DFT results

amorphous Ga-Zn oxide (Ga:Zn = 1:1), Ga atom (bonded to 4 O and 1 H; to 4 O without the defect; 2.14 Å from the defect) at interstitial H (charge -1; as H on metal; nearest metals Zn at 1.6 Å, Ga at 2.1 Å, Ga at 2.4 Å, Zn at 3.0 Å and Zn at 3.1 Å) by r²SCAN (remark: such values missed their lab check; a learned potential made the glass; usually not the lowest form at this charge) → ⁷¹Ga quadrupole coupling constant (C_Q) -20.3 MHz, quadrupolar asymmetry 0.49
a single Mn adatom on bare NiSi(010), in the setting Pnma, whose b is the shortest axis by r2SCAN+rVV10 (remark: this method missed its lab check on barriers; probably depends on the cell's size; the thin slab distorts; the surface is metastable, as it has a lower form) → ΔE_hop, second easiest direction 1.397 eV
H2O2 on bare C-type (bixbyite) In2O3(111), coverage 0.56 per nm², reacted: split into O2H (on In) and H (on O), 1 O-H bond opened by RPBE-D3//r2SCAN+rVV10 (remark: other products may be lower) → reactive adsorption energy E_ads vs. gas-phase adsorbate (more negative = stronger binding) -1.60 eV
theta-Al2O3, substitutional silicon on the aluminum site adjacent to substitutional silicon on the aluminum site, charge +1, spin 1/2, on the Al site with 4 O at a mean 1.77 Å and the Al site with 4 O at a mean 1.77 Å, about Cs symmetry, nucleus: O with 1 Si at 1.71 Å and 3 Al at 2.00 to 2.06 Å, 1.71 Å from the atom with the most spin, mean of 2 alike by PBEsol on HSE06 geometries (remark: this charge is never the stable one) → ¹⁷O Fermi contact term -68.0 MHz, anisotropic part b of the ¹⁷O hyperfine interaction (A∥ = a_iso + 2b) -6.89 MHz, ¹⁷O quadrupolar coupling constant CQ -3.21 MHz, site spin magnetisation (Voronoi-cell integration) 0.056 electrons
2H-MoS2 (P63/mmc) containing 2.3×10²¹ cm⁻³ substitutional I_S defects (6.25% of S sites), layered bulk, periodic dopants (q = 0), undoped r2SCAN+rVV10 cell, w/o SOC by LAK on r2SCAN+rVV10 geometries (remark: not checked against measurements; one dopant per cell can't show mixed charge states) → number of free electrons per dopant atom 1
the aqueous cleavage of the Si-C bond of Si(OH)2F-CH3 (a cluster model of a low-k organosilicate) by NH2O⁻, 3 further explicit waters, etchant at 1 mol/L, associative path by ωB97M-V/SMD//B3LYP-D4 (remark: this method missed its lab check) → Eel(reactant complex) − Eel(separated reactants) -92.9 kJ/mol, electronic energy of the Si–O bond-forming first transition state with respect to the separated reactants -45.4 kJ/mol, ΔEel (separated reactants → INT1 adduct) -87.6 kJ/mol, SCF energy of TS2 relative to the separated reactants, Si-O bond making with H transfer 3.8 kJ/mol, electronic energy of the second intermediate (adduct) relative to the isolated reactants -23.8 kJ/mol, TS3 electronic energy referenced to the free reactants (Si-C bond-breaking and H-transfer step) 54.4 kJ/mol
wurtzite AlN [P63mc], Hf on Al's site, charge -1, spin 1, about Cs symmetry, nucleus: Al with 4 N at 1.87 to 1.91 Å, 3.35 Å from the atom with the most spin by DD-PBE0 on HSE06 geometries (remark: the ground state is unsure) → ²⁷Al quadrupolar coupling constant -3.09 MHz, site spin magnetisation (Voronoi-cell integration) 0.011 electrons
ScAl [#221], bismuth diffusing by the vacancy mechanism, starting from an Bi_Sc–V_Sc pair, whose minimum-energy arrangement puts Bi on the Al sublattice by r²SCAN (remark: this method missed its lab check; the whole cell distorts, so it may depend on the cell's size; may not be converged with the cell's size; an upper bound) → Ea for diffusion at constant cv 0.85 eV